Computed values

1. Cs2PbF2Cl2 [I4/mmm, no. 139]: PBEsol single-crystal elastic constant C13 8.73 GPa, single-crystal elastic constant C33 35.15 GPa, single-crystal elastic constant C44 5.17 GPa, Hill-averaged Poisson ratio 0.303, longitudinal sound velocity vl (polycrystalline) 2.851 km/s, isotropic aggregate VS 1.514 km/s
2. MgCd2ZnSe4 [P3m1]: PBEsol single-crystal elastic constant C13 37.85 GPa, single-crystal elastic constant C33 89.97 GPa, single-crystal elastic constant C44 13.85 GPa, Hill-averaged Poisson ratio 0.359, longitudinal sound velocity vl (polycrystalline) 3.858 km/s, isotropic aggregate VS 1.808 km/s